formula; system; method; remark; result
Al2O3 on Ga-terminated GaAs(001); mean line of the regular As atoms inside the GaAs in a stack; r2SCAN ΔSCF on HSE06 geometries; one small model of the interface; As 3d binding energy measured from the GaAs valence-band maximum minus that of gaseous AsH₃ measured from the vacuum level -8.23 eV
bare Cu(111) slab; "C atom (in C2H6N; bonded to 3 H and N; one of 2 alike) of the adsorbed product of the step SiMe3* → SiMe2* + Me* (earlier: SiMe3(NMe2) dissociates at its bond to NMe2), coverage 1.14 × 10¹⁴ cm⁻²"; r2SCAN ΔSCF on r2SCAN+rVV10 geometries; "not checked against measurements; the product may have lower forms"; "C 1s core-level shift vs. C bound to 3 H and N in gas-phase DMATMS after adding the work function of the adsorbate-free surface -1.25 eV; initial-state component of the C 1s chemical shift with respect to C with one N and 3 H neighbours in N,N-dimethyltrimethylsilylamine vapour, after addition of the pre-adsorption surface work function 1.21 eV; relaxation contribution to the C 1s XPS chemical shift (referenced to C with 3 H and one N as bonded neighbors in TMSDMA vapor, work function of the surface before adsorption added) -2.46 eV"
aqueous cleavage of the Si-O bond of Si(CH2SiH3)(OH)2-OSiH3 (a cluster model of a low-k film or a silane's monolayer) by H3PO4; plus 3 explicit H2O, etchant conc. 1 M, proceeding associatively; LC-ωPBE-D3(BJ)/SMD//B3LYP-D4; this method missed its lab check; ΔG(separated reactants → product complex) at 25 °C 20.0 kJ/mol
an O vacancy near the interface of amorphous HfO2 on amorphous In3GaZn2O8; 5.5 Å into the amorphous In3GaZn2O8 from interface 2, at a site bonded to 1 Ga + 1 In + 1 Zn; HSE06; "one site in one model; shallow levels aren't counted; a nearby site is lower; a lower state of another sort isn't counted; a lower structure may be missing"; stable charge q between the valence and conduction band edges of a-In₃GaZn₂O₈ 2 e
amorphous InGaZnO4 of low density (5.24 g/cm³); "O atom (neighbours Ga at 1.82 Å (which has 3 O), Zn at 1.86 Å (3 O), In at 2.24 Å (5 O); 2.65 Å from the defect) at an O vacancy holding one H (charge +1; as H on metal; the missing O was bonded to 2 Ga and 2 Zn; nearest metals Ga at 1.8 Å, Ga at 1.9 Å, Zn at 2.6 Å, Zn at 3.3 Å and Zn at 3.6 Å)"; LAK ΔSCF on r2SCAN geometries; "not checked against measurements; a learned potential made the glass; without the cell's charged background, about 0.2 eV higher per unit of positive charge"; oxygen 1s core-level binding energy minus its mean value in the film without defects 0.40 eV
clean GaN(0001)-2×2 with Ga adatoms; "reaction NH3(g) → NH2* + H* (dissociative adsorption; NH2 goes to the Ga rest atom and H to the Ga adatom) at an adatom and the nearest rest atom (bare Ga and bare Ga), 1.05 nm² cell"; transition-state theory on HSE06-D3(BJ)//r2SCAN+rVV10; r2SCAN+rVV10 missed its lab check on barriers; "log10 of the rate in s⁻¹ per unoccupied site for gas-phase reactant at 1 Torr crossing the barrier at 900 °C 4.9; log10 of the rate in s⁻¹ per unoccupied site for gas-phase reactant at 1 Torr crossing the barrier at 1100 °C 4.6; lg(k/s⁻¹), adsorbed state → TS, at 700 °C 6.7; lg(k/s⁻¹), adsorbed state → TS, at 900 °C 7.8; lg(k/s⁻¹), adsorbed state → TS, at 1100 °C 8.5"
shorted SrRuO₃(001)/BaTiO₃(001)/SrRuO₃(001) MFM stack (tetragonal P4mm ferroelectric, RuO₂ electrode termination); film: 25 cation layers, termination: BaO, electrodes: SrRuO₃ (cubic perovskite) strained to the film, model: abrupt single-domain; RPBE on r2SCAN+rVV10 geometries; "the same calculation in r2SCAN+rVV10 missed its lab check; sensitive to spin; a band edge is near the Fermi level in r2SCAN+rVV10, so carriers may spill into the film; includes any change in the interface's bonding"; change in electron barrier height on polarisation reversal (pointing away from the electrode minus towards it) 0.84 eV
methyl-terminated amorphous SiO₂ with residual OH (2.8 Si-CH₃ and 1.4 OH per nm²), a model of SiOCH; "reaction O-H* + Ru(EtCp)2 → O-Ru(EtCp)* + EtCpH (Ru(EtCp)2 = bis(ethylcyclopentadienyl)ruthenium) at a full inhibitor layer of (dimethylamino)dimethyl(3,3,3-trifluoropropyl)silane (bound by SiMe2(C2H4CF3)(NMe2) + H* → SiC5H10F3* + C2H7N; 0.7 per nm²), 1.45 nm² surface unit cell"; rev-vdW-DF2//r2SCAN+rVV10; "not checked against measurements; includes a rearrangement of the surface; one patch of a glass that a learned potential made; the slab may have a lower form"; "ΔE, separated reactants → adsorbed products 1.02 eV; overall reaction energy, separated reactants to separated products 2.47 eV"
gas-phase oxidative addition Ru(C2H5)Cp(CO) + Si2H6 → Ru(C2H5)(SiH3)2Cp(CO); -; ωB97X-D3(BJ); the bond is only partly broken in the product; "distance between the formerly bonded Si atoms in the product 2.80 angstrom; residual Mayer bond order of the cleaved Si-Si bond in the product 0.21; Ru-Si distance (shorter new bond in the product) 2.39 Å; Ru-Si Mayer bond order (shorter new bond in the product) 0.77; Ru-Si distance (longer new bond in the product) 2.40 Å; Ru-Si Mayer bond order (longer new bond in the product) 0.77"
interstitial hydrogen close to the interface between Al₂O₃ and GaN(0001); defect 2.5 Å deep in GaN from interface 1, gallium face (0001) in contact with Al₂O₃, attached to 1 N when its charge is +1 and 2 Ga when it is -1; HSE06; one site in one model; "total spin magnetic moment (q = 0) 1 Bohr magnetons; IAO atomic charge of H for the defect in charge state 0 0.05 e; highest Hirshfeld atomic spin density, on H, q = 0 0.36 Bohr magnetons"
CH₃CHCH₂* → CH₃CHCH* + H* on the Si-terminated NiSi₂(111) surface; -; RPBE//rev-vdW-DF2; -; "activation barrier relative to the adsorbed reactant 1.46 eV; energy of the activated complex relative to the reactant in the gas phase 1.13 eV"
gas-phase bond fission of SnH₂(NH₃) yielding SnH(NH₃) + H; -; PBE0-D3(BJ)//ωB97X-D3(BJ); not checked against measurements; 0 K bond dissociation energy 2.65 eV